BiInS3, atomically thin sheet | HSE06@PBE | ionization energy: 7.06 eV
HfZrS2Se2, sheet | HSE06@PBE | ionization energy: 6.31 eV
WTe2, atomically thin sheet, ΔL/L_0 = +1.6% along the in-plane direction orthogonal to a shortest lattice vector, other dimensions clamped | HSE06@PBE | ionization energy: 4.79 eV
W2Se3S, atomically thin sheet, both in-plane lattice constants changed by +2% | r2SCAN+rVV10 (remark: doubtful) | ionization energy: 5.69 eV